DFT results

| compound | system | method | remark | oxygen-17 quadrupolar coupling C_Q [MHz] |
|---|---|---|---|---|
| non-crystalline InGaZnO$_4$ formed by cooling at 270 kelvin per picosecond | O atom (bonded to 1 In and 2 Ga; 3.45 Å from the defect) at an O vacancy (charge +2; the missing O was bonded to 2 Ga and 1 Zn; nearest metals Ga at 2.1 Å, Ga at 2.7 Å, Zn at 2.7 Å, Ga at 3.4 Å and Zn at 3.9 Å) | LAK on r²SCAN geometries | such values missed their lab check; a learned potential made the glass | -4.75 |